DFT results

SiC3 (Cm)
functional: Tersoff (force field)
alloy formation energy referenced to the C2/m phases of silicon and carbon: 548.0 meV per atom